Ir(111)-(2×2) with 0.25 ML of O in fcc sites, surface Ir atom (bonded to 9 Ir, and to C of the adsorbate; 1.0 Å below the adsorbate-free surface's top heavy atom) beside intact adsorbed CF2, adsorption density 0.98 nm⁻²
functional: RPBE ΔSCF on r2SCAN+rVV10 geometries
remark: its lab check passed, but had no case like this; at best metastable, as a reacted form is lower
Ir 4f7/2 core-level binding energy relative to EF (calibrated against one experimental peak): 60.91 eV
ΔEB(Ir 4f7/2) relative to the substrate line: 0.10 eV